Calculated properties

formula; symmetry; theory; result
AuGeLa2; #11; r2SCAN meta-GGA; "mean Bader basin volume V_Bader of La 24.5 Å³; mean Bader basin volume V_Bader of Au 31.6 Å³; mean Bader basin volume V_Bader of Ge 31.1 Å³"
C2DyFe; #38; r2SCAN meta-GGA; "mean Bader basin volume V_Bader of Dy 14.8 Å³; mean Bader basin volume V_Bader of Fe 12.3 Å³; mean Bader basin volume V_Bader of C 11.1 Å³"
Cs3AuO2; P21/c; r²SCAN+rVV10; "mean Bader basin volume V_Bader of Cs 34.8 Å³; mean Bader basin volume V_Bader of Au 30.8 Å³; mean Bader basin volume V_Bader of O 16.6 Å³"
La4GeBiSe2; P2/m; r²SCAN+rVV10; "mean Bader basin volume V_Bader of La 24.1 Å³; mean Bader basin volume V_Bader of Ge 37.8 Å³; mean Bader basin volume V_Bader of Bi 43.1 Å³; mean Bader basin volume V_Bader of Se 35.3 Å³"
FrI3Li2; #115; r²SCAN+rVV10; "mean Bader basin volume V_Bader of Fr 43.3 Å³; mean Bader basin volume V_Bader of Li 4.2 Å³; mean Bader basin volume V_Bader of I 57.9 Å³"
NaTl3F6; Fm-3m; r2SCAN meta-GGA; "mean Bader basin volume V_Bader of Na 7.5 Å³; mean Bader basin volume V_Bader of Tl 23.7 Å³; mean Bader basin volume V_Bader of F 15.0 Å³"
BC2Hf4; #63; r2SCAN meta-GGA; "mean Bader basin volume V_Bader of Hf 13.5 Å³; mean Bader basin volume V_Bader of B 17.8 Å³; mean Bader basin volume V_Bader of C 14.1 Å³"
Br6CdRb4; #167; r²SCAN+rVV10; "mean Bader basin volume V_Bader of Rb 28.4 Å³; mean Bader basin volume V_Bader of Cd 17.1 Å³; mean Bader basin volume V_Bader of Br 41.0 Å³"
AgCaYZn; #99; r2SCAN meta-GGA; "mean Bader basin volume V_Bader of Ca 15.5 Å³; mean Bader basin volume V_Bader of Y 17.4 Å³; mean Bader basin volume V_Bader of Ag 32.8 Å³; mean Bader basin volume V_Bader of Zn 30.3 Å³"
BaPdSbSn; #63; r²SCAN+rVV10; "mean Bader basin volume V_Bader of Ba 27.4 Å³; mean Bader basin volume V_Bader of Pd 23.7 Å³; mean Bader basin volume V_Bader of Sn 24.6 Å³; mean Bader basin volume V_Bader of Sb 35.1 Å³"
rocksalt-derived Mg2N3Nb; #12; r2SCAN meta-GGA; "mean Bader basin volume V_Bader of Mg 4.7 Å³; mean Bader basin volume V_Bader of Nb 9.4 Å³; mean Bader basin volume V_Bader of N 14.6 Å³"
Ba2Cd2Sb4Th; #12; r²SCAN+rVV10; "mean Bader basin volume V_Bader of Ba 29.7 Å³; mean Bader basin volume V_Bader of Th 25.0 Å³; mean Bader basin volume V_Bader of Cd 23.1 Å³; mean Bader basin volume V_Bader of Sb 42.2 Å³"